Computed values

Formula; Symmetry; System; Theory; Theoretical smallest direct gap [eV]
tetragonal CsRbPb2Br6; P4/mmm; on the lattice of CsRbPb2I6; HSE06@PBE; 2.757